Simulation summary

According to rev-vdW-DF2, VF3 [R-3c] (remark: open d shells are described poorly without a U; only collinear orders in a small cell were searched) has a net moment m per formula unit of 2 μ_B and a largest site-resolved magnetic moment of 1.84 μ_B. According to DFT-LDA, B-doped wurtzite AlN with B on 8.33% of cation sites ((0001) film at -1% biaxial strain, one quasi-random Al44B4N48 cell, single domain) (remark: not checked against measurements) has a stiffness tensor element c11 of 434 GPa, a stiffness tensor element c12 of 164 GPa, a stiffness tensor element c13 of 119 GPa, a stiffness tensor element c33 of 414 GPa and a stiffness tensor element c44 of 118 GPa. According to PBE0-D3(BJ)/SMD//B3LYP-D4, Si–O bond cleavage in Si(OH)2F-OSi(OH)3 (a cluster model of SiO2) by H2SO4 in aqueous solution (3 further explicit waters, etchant at 1 mol/L, its parts already together, associative path) (remark: this method missed its lab check; in ωB97M-V/SMD it lies below a neighboring minimum, so is no barrier from that side) has a G(TS1) − G(separated reactants) for Si–O bond formation with H transfer at 25 °C of 36.8 kJ/mol. At the ωB97X-D3(BJ) level, gaseous SiF4(PMe3) (name: tetrafluoro(trimethylphosphine)silicon) shows a largest F–Si–P bond angle of 180 deg.